| crystal | case | functional | remark | result |
|---|---|---|---|---|
| InGaZnO4 (amorphous, low density, 5.53 g/cm³) | O atom (neighbours Ga at 1.84 Å (which has 4 O), In at 2.07 Å (5 O), In at 2.15 Å (5 O)), defect-free, quenched sample 6, 1 eV broadening, energy scale calibrated to ZnO's measured peak | r2SCAN with a full core hole | such values missed their lab check; a learned potential made the glass | onset of the O K-edge absorption (where the cross-section reaches 0.25 Mb) 531.64 eV; centroid of the O K-edge absorption (over 528 to 548 eV) 538.56 eV; peak energy of the O K-edge absorption (1st of 5 peaks) 534.7 eV; peak energy of the O K-edge absorption (2nd of 5 peaks) 536.5 eV; peak energy of the O K-edge absorption (3rd of 5 peaks) 538.5 eV; peak energy of the O K-edge absorption (4th of 5 peaks) 544.7 eV |
| N diffusion from a deeper to a shallower site at Al/Ru-terminated RuAl(110) | the most weakly bound atom of an adsorbed layer of 5.3 N atoms/nm² (4 per cell), with the others left on the surface, from its most stable site 2.15 to 4.3 Å deep to that up to 2.15 Å deep | RPBE on rescaled rev-vdW-DF2 geometries | not checked against measurements | overall barrier (without zero-point energy) 1.79 eV |
| loss of one H atom from adsorbed CH2C(C)NH2 to the Co/Si-terminated CoSi2(110) surface, leaving CHC(C)NH2* and H* | - | rev-vdW-DF2 | this method missed its lab check | activation barrier from the adsorbed reactant 0.47 eV |
| H diffusion along the coincidence interface of Ir(111) with O-terminated α-quartz SiO2(0001) | matched at 13:4 surface cells, rotated by 13.9°, SiO2 strained by -0.4% and -0.4% | RPBE | the same calculation in r2SCAN missed its lab check; an idealized interface | segregation energy from its most stable site in bulk Ir (negative if bound) -2.08 eV |
| monoclinic zirconia | rhodium substitutional on zirconium, charge -3 | r2SCAN | - | Bader charge of O (one atom 2.0 Å from the defect's centre, the lower in value of 2 sorts there) -1.27 e; Bader charge of O (one atom 2.0 Å from the defect's centre, the higher in value of 2 sorts there) -1.19 e; Bader charge of O (mean over 2 atoms 2.1 Å from the defect's centre) -1.25 e; Bader charge of Zr (one atom 2.7 Å from the defect's centre) 2.55 e; Bader charge of Zr (one atom 3.0 Å from the defect's centre) 2.60 e; Bader charge of O (mean over 2 atoms 3.1 Å from the defect's centre, the lower in value of 2 sorts there) -1.29 e |
| Nb2O5 in the amorphous state | reaction Nb-O + NH3 → Nb-NH2 + H-O of one molecule with one Nb-O bond, at one 2.05 Å bond picked as typical, with the attacked Nb bonded to 7 O, and the leaving O to 2 Nb at an angle of 110° to the bond | transition-state theory on r2SCAN+rVV10 | not checked against measurements; a learned potential made the glass; other bonds change too; the search is unsure in glasses with a metal; the attacked bond doesn't fully break; no tunnelling or back reaction | log10 of the rate per bond in s⁻¹ (in equilibrium with the gas at 1 bar, 400 °C) -5.7; log10 of the rate per bond in s⁻¹ (in equilibrium with the gas at 1 bar, 900 °C) -1.3 |
| rock-salt magnesium oxide | titanium substitutional on magnesium next to a scandium substitutional on magnesium, charge +1, spin 1, about C2v symmetry, nucleus: O with 5 Mg at 2.10 to 2.13 Å and 1 Ti at 2.13 Å, 2.13 Å from the atom with the most spin, mean of 2 alike | HSE06 | - | isotropic ¹⁷O hyperfine coupling a 0.43 MHz; axial ¹⁷O hyperfine coupling b (A∥ = a + 2b) -1.88 MHz; quadrupole coupling eQVzz/h of ¹⁷O 0.64 MHz; field-gradient asymmetry η 0.61; net spin on the atom (in its Voronoi cell) 0.032 electrons; net p spin on the atom (in its PAW sphere) 0.006 electrons |
| In-Ga-O in the amorphous phase (In:Ga at. ratio 1:5) | O atom (bonded to 3 Ga; 3.14 Å from the defect) at interstitial H (charge +1; as a hydroxyl; nearest metals Ga at 2.3 Å, Ga at 2.5 Å, Ga at 2.6 Å, Ga at 2.7 Å and Ga at 2.9 Å) | HSE06 on r2SCAN geometries | such values missed their lab check; a learned potential made the glass | quadrupole coupling C_Q of ¹⁷O 5.06 MHz |